DFT results

BaMnCoAs₂ in I4̄m2 was studied in DFT (PBE) (remark: doubtful), where its enthalpy of formation equals -0.59 eV atom⁻¹. WVS2Se2 in P3m1 was studied in PBE+D3(BJ), where its near-Fermi-level density of states (DOS, window half-width ≈ 0.4 eV) equals 0.311 states/eV per atom, its spin polarisation in the vicinity of the Fermi level equals -21.59 % and its max. atomic spin moment ms equals 0.757 μ_B. cubic perovskite CsPbCl₃ (biaxial ε∥ = +1.6%, (001) plane) was studied in DFT (PBE), where its mass density equals 3.846 g/cc, its avg. NN distance rNN equals 3.117 Å, its minimum first-shell coordination distance d_min of Cs equals 4.071 Å, its longest Cs–neighbour distance in the first coordination sphere equals 4.113 Å and its lattice strain perpendicular to the (001) planes equals -0.502 %. Measurements on unstrained CsPbCl3 (cubic perovskite, Pm-3m) find a density of 4.168 g/cm³ (323 K, X-ray). Cu₂GaAlO₄ in P3̄m1 (-1% axial strain in the [112̄0] direction) was studied in DFT (PBEsol), where its lowest Γ-point phonon frequency excluding acoustic modes (imaginary reported as negative) equals 61.07 cm^-1, its mean electronic dielectric constant ε∞ equals 5.811 and its polarization-averaged long-wavelength refractive index equals 2.411. Within PBE+D3(BJ), Bi₃Te₂Se in P3̄m1 (remark: without LO-TO splitting) is found to have a highest-frequency Γ mode without LO–TO splitting of 153 cm^-1. Within PET-OMat-S+D3(BJ) (machine-learned potential), BaPbO₃ in Imma (-0.5% axial strain in the [100] direction) is found to have an E_strain of 0.193 meV per atom and a uniaxial stress (tension positive) of -0.752 GPa. NbW₂MoS₈ in Pmm2 (biaxial ε∥ = +1%, (010) plane) was studied in r2SCAN+D3(BJ), where its near-Fermi-level density of states (DOS, window half-width ≈ 0.4 eV) equals 0.218 states/eV per atom, its E_strain equals 2.932 meV per atom and its mean in-plane stress (negative in compression) equals 2.772 GPa. Within DFT (PBE), GeSi₂ in I4̄m2 is found to have a volume per atom of 21.4 Å³/atom.